DFT results

Q: What does r2SCAN meta-GGA give for an H atom (of a hydroxyl; nearest O at 0.973 and 2.17 Å; its O has In at 2.17 Å (which has 6 O), In at 2.17 Å (6 O)) at interstitial H (charge +1; as a hydroxyl; nearest metals In at 2.4 Å, In at 2.6 Å, Ga at 2.9 Å, Ga at 3.0 Å and Zn at 3.2 Å) in low-density a-InGaZnO4 (ρ = 5.24 g/cm³) (remark: such values missed their lab check, which had only other elements; a learned potential made the glass)?
A: The C_Q(²H) is 0.279 MHz and the η (EFG) is 0.05.